Computed values

Task: estimate the HSE06@PBE result for Cd2SiO4 (space group No. 139).
Answer: computed E_g^dir 3.242 eV

Task: estimate the HSE06@PBE result for a free-standing 2D crystal of WS2.
Answer: CBM depth below vacuum 3.38 eV

Q: What does PET-MAD-S 1.6 (machine-learned potential) give for RhPd2 (space group C2/m) (-1.5% uniaxial strain along [100])?
A: The strain energy is 2.131 meV atom⁻¹ and the uniaxial stress (+ tensile, − compressive) is -3.133 GPa.

Task: estimate the HSE06@PBE result for Al8P3As5 (space group No. 8) (Cm ordering, 50% unlike pairs).
Answer: computed band gap 2.09 eV

Q: What does r²SCAN give for Ti2NbVN4 (space group No. 12) (+1.6% biaxial strain parallel to (100))?
A: The longest Nb bond length in the first coordination shell is 2.176 Å and the strain perpendicular to the (100) plane is -1.298 %.

Q: What does SevenNet-l3i5 (machine-learned potential) give for ScSi2TaO8 (space group No. 119)?
A: The softest optical mode frequency at q = 0 (negative if unstable) is 137.3 cm⁻¹.

When Ge3N4 (amorphous) is measured, the static permittivity is 8 (CVD film).
Q: What does GGA-PBEsol give for beta-Ge3N4 (space group P63/m) (+0.75% biaxial strain in the (0001) plane)?
A: The static dielectric constant ε_0 is 10.2.

Task: estimate the PBE+U result for Li2MnOF4 (space group No. 36).
Answer: magnetic moment 0.38 μ_B/atom

Task: estimate the GGA-PBEsol result for GeSi2N4 (space group No. 6) (+2% biaxial strain parallel to (001)).
Answer: computed E_g^dir 3.320 eV

Q: What does GGA-PBE give for a sheet of HfO2?
A: The CBM depth below vacuum is 2.94 eV.

Task: estimate the GGA-PBE result for LiAgF2 (space group No. 122).
Answer: heat of formation -1.92 eV atom⁻¹

Q: What does GGA-PBEsol give for Ga2PSb (space group No. 115) (+1% biaxial strain parallel to (001)) (remark: doubtful: the gap is so narrow that the bands may be crossed or inverted)?
A: The computed band gap is 0.08 eV.